Task: estimate the GGA-PBEsol result for the band of the bend of OH bonded to Si (mixed with the rock of CH3 bonded to N; 2 modes per cell) at the reacting site after the step O-H* + O-Hf(C5H5)(NMe2)2* → (O)2Hf(C5H5)(NMe2)* + HNMe2 (earlier: HfCp(NMe2)3 binds at O-H and loses NMe2 as HNMe2) on SiO2 (amorphous, surface OH: 4.1 nm⁻²) (computational cell 1.5 nm² in area) (remark: not checked against measurements; one small patch, and a learned potential made the glass; the product may have lower forms; rough, from few k-points).
Answer: IR intensity per cell summed over both in-plane directions 40 km/mol

Task: estimate the rev-vdW-DF2 result for the band of the scissor of GeH2 bonded to two Si (2 modes per cell) at the reacting site before the step H* + H* → H2(g) (with one atom from each of two neighbouring top atoms that aren't dimerised (GeH-H and GeH-H); each site atom also has an outer H) on H-covered Si(001)-2×1 (2.4 nm² cell) (remark: not checked against measurements).
Answer: integrated IR absorption intensity per cell, polarised along the surface normal 18 km/mol

Task: estimate the r²SCAN+rVV10 result for the band of the symmetric N-H stretch of hydrogen-bonded NH2 bonded to Si (one mode per cell) at the reacting site after the step Mo(CO)6 → Mo(CO)5* + CO on β-Si3N4(0001) surface terminated with 6.0 NH2 and 6.0 NH per nm² (computational cell 1.5 nm² in area) (remark: not checked against measurements; the product may have lower forms).
Answer: integrated IR absorption intensity per cell, polarised along the surface normal 2.1 km/mol

Q: What does GGA-PBEsol give for the band of the skeletal bend at C bonded to C and three F (mixed with the skeletal bend at C bonded to C and two O; the highest in wavenumber of 4 such; one mode per cell) at the reacting site after the step OH* + CF3COOH → O2CCF3* + H2O on OH-covered monoclinic HfO2(-111) (2.3 terminal OH nm⁻², 2.3 bridging OH nm⁻²) (computational cell 1.3 nm² in area) (remark: not checked against measurements; the product may have lower forms)?
A: The integrated IR absorption intensity per cell, polarised along the surface normal is 32 km/mol.